Calculated properties

r²SCAN gives amorphous 83.7HfO<sub>2</sub>·10.5La<sub>2</sub>O<sub>3</sub>·5.8Al<sub>2</sub>O<sub>3</sub> (remark: a learned potential made the glass) a static dielectric constant of 19.0.
r²SCAN predicts that amorphous Si<sub>0.54</sub>Mg<sub>0.46</sub>O<sub>0.722</sub>N<sub>0.545</sub> (remark: a learned potential made the glass) has a static dielectric constant of 9.06.
r²SCAN predicts that amorphous 60Ta<sub>2</sub>O<sub>5</sub>·24TiO<sub>2</sub>·16BaO (remark: a learned potential made the glass) has a static dielectric constant of 20.3.
r²SCAN predicts that amorphous 29Nb<sub>2</sub>O<sub>5</sub>·36.1TiO<sub>2</sub>·23.2GeO<sub>2</sub>·11.6SiO<sub>2</sub> (remark: a learned potential made the glass) has a static dielectric constant of 19.4.